Simulation summary

Calculations on wurtzstannite copper zinc germanium sulfide (T/K = 600) with r2SCAN yield a third-order force as a percentage of the second-order force for classical thermal displacements of 30, a percentage contribution of four-phonon processes to the scattering of heat-carrying phonons of 23 and a percentage contribution of tunneling to thermal conductivity of 6. With r2SCAN, we obtain for olivine-type NaSmGeO4 (T/K = 600) a median phonon mean free path for heat conduction of 11 nm, a median speed of heat-carrying phonons of 2.6 km s⁻¹ and a median phonon lifetime (heat-carrying modes) of 4.5 ps. With r2SCAN, we obtain for ordered In0.5Ga0.5F2 in C2/c an average self-force constant of In of 36 N/m, an average self-force constant of Ga of 342 N/m and an average self-force constant of F of 117 N/m. With r2SCAN+rVV10 and PBEsol, we obtain for RbGd2CuSe4 in Cmcm an optical dielectric constant of 8.03, a lattice contribution to the permittivity ε_latt of 7.33, a refractive index of 2.83, a refractive index anisotropy (Δn) of 0.319, an optical reflectivity at photon energies below Eg of 0.229 and an electronic polarisability of 35.4 Å³ per formula unit. Calculations on Mg2MnSnO6 in R3 with r2SCAN+U yield a maximum phonon wavenumber of 734 cm^-1, a highest longitudinal-optic mode frequency at the Brillouin zone centre of 717 cm^-1, an average phonon frequency ⟨ω⟩ of 402 cm^-1, a Debye temperature from the mean lattice vibrational frequency of 771 K, a largest gap in the phonon spectrum of 36 cm^-1 and a zero-point energy correction of 74.7 meV per atom. With r2SCAN, we obtain for CuGa2AsSe2 in Cmc21 a vibrational frequency with the highest IR intensity of 197 cm^-1, a maximum IR mode intensity of 386 km/mol, an IR intensity summed over all modes of 1127 km/mol and a largest ωLO among the polar modes of 291 cm^-1. Calculations on SeS2 in C2 with r2SCAN and r2SCAN+rVV10 (remark: signs depend on the cell's orientation) yield a linear EO (Pockels) coefficient r22 of -0.93 pm/V and a linear EO (Pockels) coefficient r61 of -0.48 pm/V. With r2SCAN+rVV10, we obtain for zero-dimensional perovskite Cs4SnBr6 (remark: without LO-TO splitting) a maximum zone-center phonon frequency (no LO-TO splitting) of 123 cm^-1. With r2SCAN, we obtain for InGa2F9 in P321 (at 600 K) a phonon thermal conductivity along the a axis of 1.8 W m-1 K-1, a lattice thermal conductivity along the b axis of 1.8 W m-1 K-1 and a κ_lat (c axis) of 3.0 W m-1 K-1. Calculations on holes in Cu2CdGeTe3Se in Cm with HSE06+SOC yield a S at carrier concentration 1e+18 cm⁻³ and T = 900 K of 43 μV/K, a S at carrier concentration 1e+19 cm⁻³ and T = 900 K of 371 μV/K, a S at carrier concentration 1e+20 cm⁻³ and T = 900 K of 222 μV/K and a S at carrier concentration 1e+21 cm⁻³ and T = 900 K of 95 μV/K. Calculations on hexagonal barium titanium sulfide in P63/mmc with r2SCAN+SOC (remark: The undoped crystal's own electrons and holes change the coefficient by 10 μV/K or more up to 10²⁰ per cm³ at 300 K, up to 10²⁰ at 600 K and up to 10²¹ at 900 K, and the second set's often at heavier doping and lower temperature too. Those values, of which some even have their sign reversed, hang on the overlap, and on giving electrons and holes the same relaxation time. r2SCAN can close a real gap. HSE06 gives these bands a gap of 0.17 eV) yield a Seebeck coefficient S (undoped, DOS scattering, 300 K) of -17 μV/K, a Seebeck coefficient S (undoped, DOS scattering, 600 K) of -37 μV/K and a Seebeck coefficient S (undoped, DOS scattering, 900 K) of -49 μV/K. With r2SCAN, we obtain for Cu4O(PO4)2 in Pnma (remark: without LO-TO splitting) a maximum zone-center phonon frequency (no LO-TO splitting) of 1209 cm^-1. With r2SCAN, we obtain for zinc sulphide in P3m1 a refractive index n⊥ for polarisation normal to c of 2.326 and an index of refraction for c-polarized light of 2.332. Measurements on ZnS (P63mc) find a refractive index of 2.368 (single crystal, at 589 nm, in the basal plane, 298 K, uniaxial crystal) and a refractive index of 2.356 (single crystal, at 633 nm, along c, uniaxial crystal). With HSE06, we obtain for zinc manganite in I41/a an optical dielectric constant of 4.71, a refractive index of 2.17, a refractive index anisotropy (Δn) of 0.187, an optical reflectivity at photon energies below Eg of 0.136 and an electronic polarisability of 9.90 Å³ per formula unit. In experiments on ZnMn2O4 (hetaerolite, I41/amd), the refractive index is 2.35 (at 589 nm, in the basal plane). With HSE06+SOC, we obtain for conduction-band electrons in silica in I-42d a S at carrier concentration 1e+18 cm⁻³ and T = 300 K of -416 μV/K, a S at carrier concentration 1e+19 cm⁻³ and T = 300 K of -224 μV/K and a S at carrier concentration 1e+20 cm⁻³ and T = 300 K of -74 μV/K. With HSE06+SOC, we obtain for AgTeSe3 in C2/m a smallest eigenvalue of the σ/τ tensor at zero doping and 300 K of 0.032 ×10¹⁸ per Ω m s, a smallest eigenvalue of the σ/τ tensor at zero doping and 600 K of 0.41 ×10¹⁸ per Ω m s and a smallest eigenvalue of the σ/τ tensor at zero doping and 900 K of 1.1 ×10¹⁸ per Ω m s.